r²SCAN gives Na solute atom in the [001]-tilt Σ5 (310) symmetric grain boundary of bcc Mo (most stable site, one solute atom per 0.78 nm²) a minimum Na-Mo distance from the solute of 2.68 angstrom, a Bader partial charge of the Na impurity atom of 0.72 e and a site volume of the Na solute from Voronoi tessellation of 18.5 Å³.